Mg4O(AsO4)2 (P-4m2, #115)
functional: DFT-PBE
net magnetization: 0.00 μB/atom

TiSiS (P4/nmm, #129)
functional: DFT-r2SCAN
E_hull (compound itself excluded from the hull): 40 meV/atom

KAgCl3 (I4/m, #87)
functional: HSEsol
computed energy band gap: 0.00 eV

MnSe2O7 (R-3, #148)
functional: r²SCAN+U
density ρ: 3.28 g/cc

Ra2PdTeO6 (C2/m, #12)
functional: DFT-r2SCAN
formation energy from the elements: -1.83 eV/atom

NaHg2AsBr2 (I-42d, #122)
functional: r²SCAN+rVV10
atomic volume: 30.9 Å³ per atom

KW2O6 (P4/mmm, #123)
functional: DFT-PBEsol
atomic volume: 12.8 Å³ per atom

Mg2Sb2O5 (C2/c, #15)
functional: DFT-PBE
formation energy from the elements: -1.86 eV/atom